Calculated properties

Task: estimate the GLLB-SC result for Xe (space group P6<sub>3</sub>/mmc).
Answer: hole mass (harmonic mean over directions) 2.484 m_e

Task: estimate the r2SCAN+SOC result for Pd<sub>2</sub>CuSn<sub>4</sub> (space group R-3m) (ε<sub>biax</sub> = +2% in the (11-20) plane).
Answer: density of states within about 0.2 eV of the Fermi level 0.363 states/eV per atom

Q: What does DFT-PBEsol give for CrB-type YGe?
A: The volume is 22.0 Å³/atom.

Q: What does MACE-MPA-0 (machine-learned potential) give for ordered KTa<sub>0.75</sub>Nb<sub>0.25</sub>O<sub>3</sub> (space group Im-3m) (ε<sub>biax</sub> = -1% in the (111) plane)?
A: The volume is 13.0 Å³/atom.